Simulation summary

Q: What does PBEsol give for a (001) film of TiPt4 (about 14 Å thick (on the ordered crystal's own axes), with Au for the outermost Pt)?
A: The calculated bandgap is 0.0 eV.

Task: estimate the r2SCAN+SOC result for orthorhombic CrB (100) (7.2 Å film) (remark: doubtful).
Answer: magnetization M 0.5 μ_B/atom

Task: estimate the PBEsol result for AgCu8 (R-3, rhombohedral).
Answer: stiffness matrix element C33 264.6 GPa, stiffness matrix element C44 44.58 GPa, Poisson's ratio (Hill) 0.366, longitudinal sound speed in the polycrystalline material 4.843 km/s, polycrystalline shear wave velocity 2.225 km/s and Debye temperature from elastic wave velocities 326.4 K

Task: estimate the r2SCAN result for Mg2LaZn2Sn2 (11-20) (R-3m, rhombohedral) (11.7 Å film).
Answer: electron work function 3.8 eV

Task: estimate the r2SCAN result for Cs2AgIrCl6 (Fm-3m, cubic).
Answer: formation energy from the elements -1.4 eV atom⁻¹

Task: estimate the PBEsol result for Fe_In (6-fold site) in Pt2In3 (P-3m1, trigonal) (1 in 18) (remark: doubtful).
Answer: substitution energy 1.4 eV

Task: estimate the PBEsol result for Ni2BiSbO8 (Imm2).
Answer: formation energy from the elements -1.0 eV atom⁻¹

Task: estimate the r2SCAN result for Ta_In in L12 Pt3In (Pm-3m, cubic) (1 in 8).
Answer: substitution energy -2.2 eV

Q: What does PBEsol give for Sc3CoAu2 (P4/mmm, tetragonal)?
A: The lattice parameter a is 3.220 Å and the lattice constant c is 10.12 Å.

Task: estimate the HISS result for a (001) film of Co2Pt (about 11 Å thick, with Ni for the outermost Co).
Answer: calculated bandgap 0.0 eV

Task: estimate the r2SCAN result for Mg_Ta (site 2 of 2) in SrTa4O11 (P6_322, hexagonal) (1 in 8).
Answer: M_tot per cell 3 μ_B and largest atomic spin magnetic moment 0.811 μ_B

Task: estimate the LDA result for Ni6BSn2 (Fm-3m, cubic).
Answer: average DOS within approximately ±0.4 eV of the Fermi level 0.599 states/eV per atom

Q: What does HSE06 give for Zr4RuRh (110) (P4/mmm, tetragonal) (6.9 Å film)?
A: The calculated bandgap is 0.0 eV.

Q: What does r2SCAN give for PdAgO2 (100) (C2/m, monoclinic) (11.5 Å film)?
A: The electron affinity χ is 3.9 eV.

Q: What does MACE-MPA-0 (machine-learned potential) give for Mg_Cd in cubic perovskite CsCdF3 (Pm-3m, cubic) (1 in 7)?
A: The substitution energy is -3.6 eV.

Task: estimate the optB88-vdW result for Ta_Sc in CaScSn6 (P4/mmm, tetragonal) (1 in 4).
Answer: average DOS within approximately ±0.4 eV of the Fermi level 0.501 states/eV per atom

Q: What does HSE06 give for Ag2SO3 (001) (P2_1/c, monoclinic) (9.4 Å film)?
A: The avg. NN distance r_NN is 1.763 Å, the height difference between the highest and lowest nuclei in the film is 9.233 Å and the minimum nearest-neighbour distance is 1.472 Å.

Q: What does r2SCAN give for Ru substituting for Rh in Ti2Rh (I4/mmm) (1 in 9) (remark: doubtful)?
A: The substitution energy is 0.2 eV.

Q: What does GW (G0W0@r2SCAN) give for a neutral Al-on-In antisite (next to 4 As) in In3AlAs3Sb (Pm) (32-atom cell)?
A: The calculated largest E_g near the Fermi energy is 0.461 eV and the calculated HOMO-LUMO gap is 0.461 eV.

Task: estimate the TASK result for FePd2Cu (100) (I4/mmm, tetragonal) (5.8 Å film).
Answer: magnetization M 1.1 μ_B/atom

Task: estimate the r2SCAN+rVV10 result for Ca_Sc (next to 5 Cl and 1 Co) in Sc7CoCl12 (R-3, rhombohedral) (1 in 14).
Answer: M_tot per cell 1 μ_B and largest atomic spin magnetic moment 0.196 μ_B

Q: What does HSE06 give for Sc4Au3Sn (R-3m, rhombohedral)?
A: The average DOS within approximately ±0.4 eV of the Fermi level is 0.447 states/eV per atom.

Task: estimate the PET-OMat-S (machine-learned potential) result for W_V in fcc VH2 (1 in 16).
Answer: substitution energy 1.5 eV

Q: What does r2SCAN give for ZrPd2Si2 (010) (Cmc2_1, orthorhombic) (16.8 Å film)?
A: The avg. NN distance r_NN is 2.448 Å, the height difference between the highest and lowest nuclei in the film is 15.71 Å and the minimum nearest-neighbour distance is 2.313 Å.